According to r2SCAN, Ba3SrAu4Sn2 in C2 has a Ba–neighbour distance averaged over the 15 closest atoms of 3.723 Å and a Sr–neighbour distance averaged over the 15 closest atoms of 3.697 Å.